First-principles data

We ran RPA, on RPBE's structures on the (111) surface of L12 LuAl3 in Pm-3m and found that its ΔE$_{ads}$ of CO at the RPA level is -0.64 eV. When the (31-1) surface of Sc2Zr2N3 in C2/m is calculated with RPA, on RPBE's structures, the ΔE$_{ads}$ of CO at the RPA level is -3.50 eV. We ran RPA, on RPBE's structures on the Mo$_{2}$BC(010) surface in Cmcm (sites: 1) and found that its ΔE$_{ads}$ of CO at the RPA level is -1.06 eV. When the Ba$_{3}$Al$_{2}$Si$_{2}$(001) surface in Immm is calculated with RPA, on RPBE's structures, the ΔE$_{ads}$ of CO at the RPA level is -0.28 eV. We ran RPA, on RPBE's structures on the Sc$_{2}$AgSe(010) surface in Cmcm and found that its ΔE$_{ads}$ of CO at the RPA level is -0.45 eV. We ran RPA, on RPBE's structures on the ZrZnGa$_{2}$(111) surface in P4/mmm and found that its ΔE$_{ads}$ of CO at the RPA level is -1.10 eV. We ran RPA, on RPBE's structures on the (0001) surface of Hf2AlC MAX phase in P63/mmc (sites: 2) and found that its ΔE$_{ads}$ of CO at the RPA level is -2.45 eV. When the (112) surface of ZrGa3 in I4/mmm (sites: 2) is calculated with RPA, on RPBE's structures, the ΔE$_{ads}$ of CO at the RPA level is -1.02 eV.